Relaxed structures from a DFT study of HCO adsorbed on Rh(111) precovered with 9.9 F per nm²

They can include metastable forms and reference structures, such as a clean host or a free molecule. Learned potentials proposed many of the starting structures, and made any amorphous part.

A slab (CF10HORh64), relaxed in rev-vdW-DF2 with the first 32 atoms held:
77
Lattice="10.7803 0 0 -5.3901 9.336 0 0 0 22.5" pbc="T T F"
Rh 0 1.556 6
Rh 2.695 1.556 6
Rh 5.39 1.556 6
Rh 8.085 1.556 6
Rh -1.347 3.89 6
Rh 1.347 3.89 6
Rh 4.043 3.89 6
Rh 6.738 3.89 6
Rh -2.695 6.224 6
Rh 0 6.224 6
Rh 2.695 6.224 6
Rh 5.39 6.224 6
Rh -4.043 8.558 6
Rh -1.348 8.558 6
Rh 1.348 8.558 6
Rh 4.043 8.558 6
Rh 1.347 0.778 8.2
Rh 4.043 0.778 8.2
Rh 6.738 0.778 8.2
Rh 9.433 0.778 8.2
Rh 0 3.112 8.2
Rh 2.695 3.112 8.2
Rh 5.39 3.112 8.2
Rh 8.085 3.112 8.2
Rh -1.347 5.446 8.2
Rh 1.347 5.446 8.2
Rh 4.043 5.446 8.2
Rh 6.738 5.446 8.2
Rh -2.695 7.78 8.2
Rh 0 7.78 8.2
Rh 2.695 7.78 8.2
Rh 5.39 7.78 8.2
Rh 2.686 0.011 10.343
Rh 0.011 4.657 10.343
Rh 8.085 4.663 10.346
Rh 6.73 7.007 10.342
Rh -1.321 2.329 10.43
Rh 1.351 2.332 10.433
Rh 4.021 2.333 10.385
Rh 6.741 2.322 10.427
Rh 2.711 4.667 10.361
Rh 5.403 4.675 10.411
Rh -1.366 6.999 10.367
Rh 1.328 6.987 10.385
Rh 4.043 7.009 10.395
Rh -5.384 9.333 10.395
Rh -0.009 9.31 10.39
Rh 2.703 9.327 10.435
Rh 5.375 1.534 12.512
Rh -1.319 3.912 12.523
Rh 4.059 3.897 12.524
Rh -2.699 6.224 12.459
Rh -0.022 6.212 12.508
Rh 5.337 6.236 12.547
Rh -1.346 8.533 12.518
Rh -4.022 8.56 12.5
Rh 8.021 1.545 12.566
Rh 0.039 1.605 12.591
Rh 2.706 1.605 12.59
Rh 1.351 3.92 12.563
Rh 6.726 3.853 12.557
Rh 2.652 6.182 12.634
Rh 1.318 8.511 12.563
Rh 3.999 8.489 12.563
F 9.407 0.81 14.074
F 6.807 5.45 14.058
F -2.719 8.111 14.118
F 4.232 1.174 14.165
F 1.335 1.46 14.227
F 7.425 2.723 14.212
F -0.994 5.238 14.154
F 4.804 7.451 14.228
F 4.267 3.974 14.442
C 2.238 5.572 14.45
F 1.254 8.425 14.489
O 1.605 4.53 14.602
H 2.593 6.188 15.303

A slab (CF10HORh64), relaxed in rev-vdW-DF2 with the first 32 atoms held:
77
Lattice="10.7803 0 0 -5.3901 9.336 0 0 0 22.5" pbc="T T F"
Rh 0 1.556 6
Rh 2.695 1.556 6
Rh 5.39 1.556 6
Rh 8.085 1.556 6
Rh -1.347 3.89 6
Rh 1.347 3.89 6
Rh 4.043 3.89 6
Rh 6.738 3.89 6
Rh -2.695 6.224 6
Rh 0 6.224 6
Rh 2.695 6.224 6
Rh 5.39 6.224 6
Rh -4.043 8.558 6
Rh -1.348 8.558 6
Rh 1.348 8.558 6
Rh 4.043 8.558 6
Rh 1.347 0.778 8.2
Rh 4.043 0.778 8.2
Rh 6.738 0.778 8.2
Rh 9.433 0.778 8.2
Rh 0 3.112 8.2
Rh 2.695 3.112 8.2
Rh 5.39 3.112 8.2
Rh 8.085 3.112 8.2
Rh -1.347 5.446 8.2
Rh 1.347 5.446 8.2
Rh 4.043 5.446 8.2
Rh 6.738 5.446 8.2
Rh -2.695 7.78 8.2
Rh 0 7.78 8.2
Rh 2.695 7.78 8.2
Rh 5.39 7.78 8.2
Rh 1.343 2.335 10.339
Rh 4.039 7 10.341
Rh 5.417 0.014 10.417
Rh 8.086 0.014 10.353
Rh -1.335 2.325 10.393
Rh 4.022 2.317 10.381
Rh 6.744 2.326 10.38
Rh 5.386 4.635 10.405
Rh -0.002 4.657 10.418
Rh 2.687 4.666 10.425
Rh 8.081 4.667 10.421
Rh -1.34 7.005 10.378
Rh 1.336 7.002 10.352
Rh 6.725 7.011 10.374
Rh -5.385 9.333 10.444
Rh -2.687 9.328 10.356
Rh -0.014 1.529 12.538
Rh 2.689 1.535 12.497
Rh 8.112 1.54 12.521
Rh 4.023 3.904 12.538
Rh -2.712 6.25 12.523
Rh -0.002 6.237 12.527
Rh 2.685 6.247 12.501
Rh 5.354 6.222 12.51
Rh -1.356 8.559 12.527
Rh 4.036 8.562 12.529
Rh 5.396 1.53 12.636
Rh 1.365 3.937 12.572
Rh 6.749 3.924 12.559
Rh -1.399 3.952 12.577
Rh -4.067 8.499 12.567
Rh 1.324 8.58 12.636
F 1.57 0.866 14.128
F 5.393 2.996 14.147
F -0.04 3.106 14.059
F 2.727 7.773 14.104
C 5.668 0.163 14.224
F 2.716 3.921 14.204
F 8.054 4.167 14.212
F -3.179 7.387 14.186
F 8.227 1.393 14.442
F 5.114 6.127 14.408
F 0.084 6.205 14.439
O -0.806 8.937 14.51
H 6.366 0.535 15.005

A slab (CF10HORh64), relaxed in rev-vdW-DF2 with the first 32 atoms held:
77
Lattice="10.7803 0 0 -5.3901 9.336 0 0 0 22.5" pbc="T T F"
Rh 0 1.556 6
Rh 2.695 1.556 6
Rh 5.39 1.556 6
Rh 8.085 1.556 6
Rh -1.347 3.89 6
Rh 1.347 3.89 6
Rh 4.043 3.89 6
Rh 6.738 3.89 6
Rh -2.695 6.224 6
Rh 0 6.224 6
Rh 2.695 6.224 6
Rh 5.39 6.224 6
Rh -4.043 8.558 6
Rh -1.348 8.558 6
Rh 1.348 8.558 6
Rh 4.043 8.558 6
Rh 1.347 0.778 8.2
Rh 4.043 0.778 8.2
Rh 6.738 0.778 8.2
Rh 9.433 0.778 8.2
Rh 0 3.112 8.2
Rh 2.695 3.112 8.2
Rh 5.39 3.112 8.2
Rh 8.085 3.112 8.2
Rh -1.347 5.446 8.2
Rh 1.347 5.446 8.2
Rh 4.043 5.446 8.2
Rh 6.738 5.446 8.2
Rh -2.695 7.78 8.2
Rh 0 7.78 8.2
Rh 2.695 7.78 8.2
Rh 5.39 7.78 8.2
Rh 4.04 2.333 10.343
Rh 6.739 2.329 10.343
Rh 2.685 4.678 10.344
Rh 4.035 7.022 10.344
Rh 0.005 0.013 10.363
Rh 2.703 0.001 10.393
Rh 5.389 0.014 10.399
Rh 8.081 0.013 10.436
Rh 1.358 2.345 10.41
Rh 9.423 2.317 10.385
Rh -0.011 4.679 10.426
Rh 5.375 4.662 10.365
Rh 8.059 4.675 10.392
Rh -1.35 7.015 10.437
Rh 1.352 7.035 10.43
Rh 6.718 6.994 10.381
Rh 2.678 1.508 12.543
Rh 0.017 1.564 12.525
Rh 5.402 1.58 12.503
Rh -1.375 3.89 12.513
Rh 4.038 3.892 12.461
Rh 6.715 3.908 12.509
Rh 2.73 6.243 12.518
Rh 5.368 6.215 12.512
Rh 8.133 1.551 12.592
Rh 1.312 3.898 12.557
Rh -2.751 6.223 12.563
Rh -0.044 6.173 12.57
Rh -4.1 8.544 12.628
Rh -1.429 8.563 12.563
Rh 1.406 8.575 12.589
Rh 4.07 8.551 12.559
F 5.669 2.935 14.119
F 2.736 3.182 14.059
F 0.013 7.74 14.071
F 3.474 0.432 14.228
F 7.319 0.423 14.228
F 8.517 3.078 14.165
F 0.681 5.061 14.211
F 4.028 5.875 14.156
F 0.183 1.727 14.441
C -4.835 8.498 14.444
F -2.858 6.235 14.489
O 4.726 8.47 14.6
H -4.123 8.494 15.297

A slab (CF10HORh64), relaxed in rev-vdW-DF2 with the first 32 atoms held:
77
Lattice="10.7803 0 0 -5.3901 9.336 0 0 0 22.5" pbc="T T F"
Rh 0 1.556 6
Rh 2.695 1.556 6
Rh 5.39 1.556 6
Rh 8.085 1.556 6
Rh -1.347 3.89 6
Rh 1.347 3.89 6
Rh 4.043 3.89 6
Rh 6.738 3.89 6
Rh -2.695 6.224 6
Rh 0 6.224 6
Rh 2.695 6.224 6
Rh 5.39 6.224 6
Rh -4.043 8.558 6
Rh -1.348 8.558 6
Rh 1.348 8.558 6
Rh 4.043 8.558 6
Rh 1.347 0.778 8.2
Rh 4.043 0.778 8.2
Rh 6.738 0.778 8.2
Rh 9.433 0.778 8.2
Rh 0 3.112 8.2
Rh 2.695 3.112 8.2
Rh 5.39 3.112 8.2
Rh 8.085 3.112 8.2
Rh -1.347 5.446 8.2
Rh 1.347 5.446 8.2
Rh 4.043 5.446 8.2
Rh 6.738 5.446 8.2
Rh -2.695 7.78 8.2
Rh 0 7.78 8.2
Rh 2.695 7.78 8.2
Rh 5.39 7.78 8.2
Rh 9.424 2.337 10.333
Rh 1.353 6.983 10.346
Rh 5.385 9.332 10.343
Rh 1.337 2.323 10.401
Rh 4.033 2.308 10.391
Rh 6.739 2.312 10.39
Rh 2.674 4.649 10.387
Rh 5.383 4.637 10.435
Rh -2.692 4.668 10.384
Rh -0.012 4.653 10.438
Rh -1.36 6.991 10.35
Rh 4.044 6.979 10.38
Rh 6.722 7.004 10.407
Rh -2.705 9.322 10.42
Rh -0.002 9.33 10.351
Rh 2.691 9.314 10.41
Rh 5.415 1.508 12.53
Rh 8.082 1.522 12.521
Rh -0.035 1.559 12.5
Rh -2.698 6.24 12.518
Rh 0 6.238 12.509
Rh 2.69 6.228 12.521
Rh -1.335 8.54 12.504
Rh 1.362 8.548 12.526
Rh 4.008 8.54 12.504
Rh 2.712 1.503 12.551
Rh -1.364 3.938 12.587
Rh 1.315 3.917 12.561
Rh 4.068 3.865 12.62
Rh 6.724 3.868 12.625
Rh 5.377 6.214 12.568
Rh -4.014 8.573 12.588
F 9.506 1.238 14.141
F 2.743 3.181 14.118
F 0.027 7.793 14.076
F 5.281 8.081 14.102
F 2.166 0.357 14.229
F 8.024 3.498 14.189
F 0.05 4.044 14.219
C 5.361 4.232 14.226
F 2.575 6.243 14.432
F -2.612 6.38 14.424
F 5.384 1.393 14.46
O 5.389 5.441 14.528
H 5.359 3.423 14.987

A slab (CF10HORh64), relaxed in rev-vdW-DF2 with the first 32 atoms held:
77
Lattice="10.7803 0 0 -5.3901 9.336 0 0 0 22.5" pbc="T T F"
Rh 0 1.556 6
Rh 2.695 1.556 6
Rh 5.39 1.556 6
Rh 8.085 1.556 6
Rh -1.347 3.89 6
Rh 1.347 3.89 6
Rh 4.043 3.89 6
Rh 6.738 3.89 6
Rh -2.695 6.224 6
Rh 0 6.224 6
Rh 2.695 6.224 6
Rh 5.39 6.224 6
Rh -4.043 8.558 6
Rh -1.348 8.558 6
Rh 1.348 8.558 6
Rh 4.043 8.558 6
Rh 1.347 0.778 8.2
Rh 4.043 0.778 8.2
Rh 6.738 0.778 8.2
Rh 9.433 0.778 8.2
Rh 0 3.112 8.2
Rh 2.695 3.112 8.2
Rh 5.39 3.112 8.2
Rh 8.085 3.112 8.2
Rh -1.347 5.446 8.2
Rh 1.347 5.446 8.2
Rh 4.043 5.446 8.2
Rh 6.738 5.446 8.2
Rh -2.695 7.78 8.2
Rh 0 7.78 8.2
Rh 2.695 7.78 8.2
Rh 5.39 7.78 8.2
Rh 2.692 0.011 10.345
Rh 0.017 0.021 10.417
Rh -1.332 2.32 10.367
Rh 4.019 2.333 10.386
Rh 6.719 2.338 10.387
Rh 1.351 2.362 10.375
Rh -2.684 4.679 10.405
Rh 0.008 4.687 10.379
Rh 2.707 4.672 10.368
Rh 5.407 4.682 10.422
Rh -4.052 7.023 10.367
Rh -1.366 7.017 10.419
Rh 1.343 6.994 10.379
Rh 4.051 6.988 10.37
Rh 0.004 9.309 10.377
Rh 2.708 9.317 10.406
Rh 5.382 1.535 12.496
Rh 8.075 1.512 12.52
Rh 2.673 1.596 12.51
Rh -1.341 3.887 12.514
Rh 4.056 3.87 12.532
Rh -2.674 6.191 12.536
Rh -0.026 6.232 12.535
Rh 1.385 8.534 12.545
Rh 4.016 8.538 12.541
Rh -4.049 8.567 12.51
Rh -0.054 1.586 12.591
Rh 6.722 3.787 12.572
Rh 1.364 3.918 12.556
Rh 2.658 6.177 12.642
Rh 5.314 6.24 12.566
Rh -1.291 8.583 12.558
F 1.452 1.036 14.127
F 6.784 5.362 14.064
F -2.773 7.798 14.057
F 4.503 0.661 14.155
F 7.358 2.516 14.191
F -0.687 2.908 14.198
F 4.782 7.598 14.224
F 4.297 3.791 14.443
F -0.29 6.305 14.441
C 2.249 5.546 14.457
F 1.599 8.571 14.457
O 1.685 4.466 14.593
H 2.545 6.19 15.314
